r2SCAN meta-GGA gives the recoil ejection of C from the surface of bare diamond(100), with symmetric dimers (2×1) (outward kick perpendicular to the surface on the top-layer C that is the highest atom, 3 C-C surface bonds, 1.01 nm² supercell at 0 K) a mean carbon-carbon bond length to the surface before the kick of 1.47 Å.